Relaxed structures from a DFT study of Zr(MeCp)2Me(OMe) adsorbed on hydroxylated α-Al2O3(0001), with 15.3 bridging OH per nm²

They can include metastable forms and reference structures, such as a clean host or a free molecule. Learned potentials proposed many of the starting structures, and made any amorphous part.

A slab (Al49C14H41O85Zr), relaxed in r2SCAN+rVV10 with the first 35 atoms held:
190
Lattice="12.5758 0 0 -6.2879 10.891 0 0 0 31" pbc="T T F"
Al 0.001 0 5
Al 8.085 1.556 5
Al 3.594 3.112 5
Al -0.897 4.668 5
Al 7.187 6.224 5
Al 2.696 7.78 5
Al -1.796 9.335 5
O 11.002 0.59 5.137
O 1.299 1.069 5.137
O 3.871 1.453 5.137
O 6.511 2.146 5.137
O 9.383 2.625 5.137
O -0.621 3.009 5.137
O 2.019 3.702 5.137
O 4.892 4.181 5.137
O 7.464 4.565 5.137
O -2.472 5.258 5.137
O 0.401 5.737 5.137
O 2.972 6.121 5.137
O 5.612 6.814 5.137
O -4.091 7.293 5.137
O -1.519 7.677 5.137
O 1.121 8.369 5.137
O 3.994 8.848 5.137
O 6.565 9.233 5.137
O -3.37 9.925 5.137
O -0.498 10.404 5.137
O 2.074 10.789 5.137
Al 5.391 1.038 6.002
Al 0.899 2.594 6.002
Al 8.984 4.149 6.002
Al 4.492 5.705 6.002
Al 0.001 7.261 6.002
Al -4.49 8.817 6.002
Al 3.594 10.373 6.002
Al 2.695 0.519 6.281
Al 10.78 2.075 6.281
Al 6.289 3.631 6.28
Al 1.797 5.187 6.281
Al -2.694 6.743 6.28
Al 5.39 8.299 6.281
Al 0.899 9.854 6.28
O 4.275 0.066 7.282
O 6.789 0.559 7.278
O 9.598 0.933 7.279
O -0.216 1.621 7.281
O 2.298 2.115 7.279
O 5.106 2.489 7.28
O 7.869 3.176 7.279
O 10.383 3.671 7.278
O 0.615 4.044 7.279
O 3.377 4.733 7.282
O 5.89 5.226 7.277
O 8.7 5.599 7.276
O -1.114 6.289 7.281
O 1.4 6.782 7.279
O 4.207 7.156 7.279
O 6.969 7.844 7.28
O -3.092 8.339 7.278
O -0.284 8.712 7.279
O 2.479 9.401 7.279
O 4.992 9.894 7.278
O -4.774 10.268 7.279
Al 8.086 1.554 8.149
Al 7.188 6.222 8.145
Al 2.696 7.78 8.149
Al 0.002 -0.001 8.155
Al 3.594 3.11 8.153
Al -0.896 4.666 8.152
Al -1.795 9.333 8.152
Al 5.386 1.038 8.611
Al 0.896 2.593 8.614
Al 8.983 4.149 8.61
Al 4.488 5.706 8.611
Al -0.002 7.261 8.612
Al -4.494 8.817 8.612
Al 3.593 10.373 8.611
O 8.361 0.119 9.465
O 11.185 0.479 9.468
O 1.111 0.965 9.47
O 3.868 1.677 9.466
O 6.694 2.033 9.466
O 9.197 2.52 9.464
O -0.622 3.231 9.466
O 2.203 3.59 9.473
O 4.705 4.076 9.467
O 7.462 4.786 9.457
O -2.288 5.144 9.467
O 0.213 5.628 9.463
O 2.972 6.343 9.469
O 5.792 6.698 9.469
O 8.302 7.183 9.458
O -1.52 7.901 9.466
O 1.305 8.26 9.466
O 3.806 8.741 9.463
O 6.563 9.457 9.462
O -3.188 9.813 9.47
O -0.685 10.3 9.467
Al 2.694 0.518 10.39
Al 10.782 2.072 10.387
Al 6.29 3.629 10.381
Al 1.795 5.185 10.392
Al -2.692 6.74 10.389
Al 5.39 8.298 10.393
Al 0.898 9.852 10.385
Al 12.551 0.012 10.73
Al 8.063 1.577 10.718
Al 3.573 3.134 10.725
Al -0.92 4.687 10.723
Al 7.17 6.238 10.707
Al 2.678 7.794 10.717
Al -1.821 9.355 10.723
O 6.94 0.443 11.612
H 4.823 0.601 11.648
O 9.601 1.104 11.57
O -0.425 1.537 11.634
O 2.449 2.002 11.616
O 5.116 2.655 11.566
O 7.662 3.097 11.626
O -2.045 3.554 11.611
H 8.417 3.711 11.648
O 0.621 4.213 11.574
O 3.175 4.658 11.633
O 6.051 5.107 11.613
H 3.922 5.281 11.647
O 8.706 5.765 11.564
O -1.321 6.209 11.627
O 1.527 6.675 11.582
H -0.567 6.823 11.647
O 4.21 7.334 11.596
O 6.775 7.767 11.597
O -2.946 8.223 11.609
H 7.52 8.391 11.627
O -0.279 8.885 11.576
O 2.279 9.321 11.629
O 5.136 9.772 11.595
H 3.039 9.931 11.626
O -4.767 10.437 11.572
O -2.218 10.877 11.63
H 0.33 2.15 11.656
H 7.346 0.162 12.435
H 2.847 1.709 12.439
H -1.653 3.277 12.442
H 6.477 4.797 12.417
H -2.566 7.936 12.443
H 9.755 1.389 12.469
H 5.3 2.905 12.471
H 0.784 4.463 12.483
H 8.867 5.996 12.479
H 1.816 6.428 12.462
H 4.346 7.695 12.476
H -0.142 9.172 12.479
H 5.401 9.515 12.488
H -4.621 10.704 12.48
H 6.559 6.756 13.435
H 2.241 8.231 13.729
H 3.146 5.683 13.889
H 3.334 10.365 13.921
H 11.178 0.322 13.968
H -4.776 8.964 14.027
C 6.59 6.589 14.504
O 4.968 9.23 14.507
C 4.276 10.461 14.476
C 2.366 7.649 14.636
C 2.853 6.316 14.718
H 5.386 4.738 14.813
H -3.496 8.479 15.144
C -4.569 8.678 15.058
C 5.956 5.554 15.233
C 7.212 7.468 15.425
H 1.462 10.1 15.449
H 4.053 10.819 15.489
Zr 4.68 7.665 15.724
H -4.799 9.527 15.705
C 2.106 8.115 15.942
C 2.868 5.953 16.09
C 1.481 9.423 16.303
H 3.184 5 16.489
C 6.168 5.799 16.609
H 0.449 9.27 16.631
C 6.937 6.982 16.725
C 2.437 7.064 16.84
H 2.005 9.924 17.12
H 5.797 5.203 17.43
H 7.258 7.435 17.65
H 5.735 9.463 17.628
C 4.817 8.865 17.657
H 3.974 9.557 17.747
H 2.354 7.113 17.916
H 4.847 8.267 18.573

A slab (Al49C14H41O85Zr), relaxed in r2SCAN+rVV10 with the first 35 atoms held:
190
Lattice="12.5758 0 0 -6.2879 10.891 0 0 0 31" pbc="T T F"
Al 0.001 0 5
Al 8.085 1.556 5
Al 3.594 3.112 5
Al -0.897 4.668 5
Al 7.187 6.224 5
Al 2.696 7.78 5
Al -1.796 9.335 5
O 11.002 0.59 5.137
O 1.299 1.069 5.137
O 3.871 1.453 5.137
O 6.511 2.146 5.137
O 9.383 2.625 5.137
O -0.621 3.009 5.137
O 2.019 3.702 5.137
O 4.892 4.181 5.137
O 7.464 4.565 5.137
O -2.472 5.258 5.137
O 0.401 5.737 5.137
O 2.972 6.121 5.137
O 5.612 6.814 5.137
O -4.091 7.293 5.137
O -1.519 7.677 5.137
O 1.121 8.369 5.137
O 3.994 8.848 5.137
O 6.565 9.233 5.137
O -3.37 9.925 5.137
O -0.498 10.404 5.137
O 2.074 10.789 5.137
Al 5.391 1.038 6.002
Al 0.899 2.594 6.002
Al 8.984 4.149 6.002
Al 4.492 5.705 6.002
Al 0.001 7.261 6.002
Al -4.49 8.817 6.002
Al 3.594 10.373 6.002
Al 2.695 0.519 6.281
Al 10.78 2.075 6.281
Al 6.289 3.631 6.281
Al 1.797 5.187 6.28
Al -2.694 6.743 6.281
Al 5.39 8.299 6.281
Al 0.898 9.855 6.28
O 4.275 0.066 7.281
O 6.788 0.56 7.278
O 9.597 0.934 7.278
O -0.216 1.622 7.281
O 2.297 2.115 7.278
O 5.106 2.489 7.279
O 7.868 3.178 7.281
O 10.382 3.671 7.279
O 0.615 4.045 7.279
O 3.377 4.733 7.28
O 5.891 5.227 7.278
O 8.7 5.601 7.279
O -1.115 6.289 7.281
O 1.399 6.782 7.278
O 4.208 7.155 7.277
O 6.97 7.845 7.281
O -3.092 8.339 7.278
O -0.284 8.712 7.279
O 2.477 9.401 7.279
O 4.992 9.895 7.277
O -4.775 10.268 7.279
Al 3.594 3.11 8.15
Al 2.697 7.779 8.148
Al 8.086 1.555 8.151
Al -0.897 4.667 8.151
Al 7.188 6.223 8.151
Al -1.797 9.334 8.152
Al -6.288 10.89 8.152
Al 5.386 1.039 8.612
Al 0.895 2.592 8.612
Al 8.981 4.151 8.612
Al 4.491 5.706 8.609
Al -0.004 7.264 8.611
Al -4.496 8.818 8.613
Al 3.591 10.374 8.611
O 8.36 0.124 9.462
O 11.184 0.483 9.464
O 1.111 0.965 9.469
O 3.867 1.677 9.465
O 6.693 2.035 9.468
O 9.196 2.523 9.467
O -0.622 3.234 9.466
O 2.201 3.589 9.467
O 4.705 4.075 9.464
O 7.462 4.789 9.463
O -2.288 5.146 9.47
O 0.213 5.634 9.466
O 2.973 6.343 9.463
O 5.793 6.7 9.47
O 8.299 7.188 9.466
O -1.521 7.9 9.466
O 1.302 8.255 9.469
O 3.807 8.737 9.455
O 6.561 9.456 9.464
O -3.188 9.813 9.47
O -0.685 10.3 9.466
Al 2.694 0.517 10.391
Al 10.78 2.074 10.388
Al 6.288 3.63 10.387
Al 1.794 5.186 10.377
Al -2.694 6.742 10.392
Al 5.387 8.296 10.394
Al 0.898 9.855 10.386
Al 12.551 0.017 10.725
Al 8.061 1.579 10.722
Al 3.571 3.13 10.72
Al -0.92 4.689 10.723
Al 7.165 6.244 10.72
Al 2.683 7.797 10.714
Al -1.818 9.355 10.724
O 6.936 0.446 11.61
O 9.6 1.109 11.576
O -0.424 1.539 11.633
O 2.447 2.003 11.615
O 5.111 2.659 11.57
O 7.66 3.1 11.63
O -2.041 3.556 11.614
O 0.624 4.216 11.571
O 3.177 4.666 11.611
O 6.038 5.111 11.606
H 3.925 5.288 11.587
O 8.704 5.767 11.57
O -1.32 6.209 11.632
O 1.559 6.668 11.618
O 4.212 7.338 11.593
O 6.765 7.767 11.622
O -2.942 8.223 11.614
H 7.511 8.39 11.639
O -0.277 8.884 11.578
O 2.284 9.334 11.597
O 5.111 9.787 11.572
H 3.043 9.942 11.616
O -4.772 10.434 11.57
O -2.221 10.877 11.628
H 4.82 0.601 11.651
H 0.333 2.15 11.656
H 8.411 3.717 11.651
H -0.571 6.829 11.661
H 7.323 0.17 12.445
H 2.844 1.716 12.441
H -1.637 3.268 12.437
H 6.433 4.821 12.432
H 1.993 6.359 12.418
H -2.549 7.941 12.443
H 9.744 1.405 12.474
H 5.28 2.902 12.481
H 0.783 4.501 12.47
H 8.867 6.021 12.478
H 4.382 7.636 12.494
H -0.15 9.161 12.486
H 5.36 9.536 12.463
H -4.614 10.687 12.479
H 1.767 8.429 13.443
H 4.225 5.101 13.63
H 6.66 6.534 13.899
H 6.753 8.888 13.906
H 3.127 10.613 14.15
H 5.775 10.298 14.395
C 1.661 8.33 14.516
H 7.382 5.073 14.599
O 4.85 8.463 14.58
C 6.012 9.25 14.629
C 4.317 5.179 14.705
C 6.791 5.969 14.825
H 0.792 6.299 14.786
H 8.088 0.525 15.009
C 2.594 10.667 15.102
C 1.178 7.206 15.228
H 2.314 4.501 15.403
C 5.473 5.593 15.421
H 7.378 6.576 15.515
C 2.034 9.326 15.451
C 3.303 4.862 15.642
H 6.464 9.228 15.627
Zr 3.666 7.383 15.749
H 9.578 0.132 15.864
C 1.258 7.497 16.608
C 1.787 8.803 16.744
C 5.145 5.565 16.793
C 3.805 5.12 16.933
H 0.975 6.84 17.418
H 4.415 9.454 17.546
H 5.803 5.839 17.602
H 5.667 8.206 17.579
C 4.584 8.373 17.588
H 1.971 9.314 17.676
H 3.271 5 17.864
H 4.208 8.015 18.552
